DFT results

Crystal & Space group & Functional & Average DOS within approximately ±0.2 eV of the Fermi level [states/eV per atom] \\
\hline
YRhP & No. 189 & WC & 0.713 \\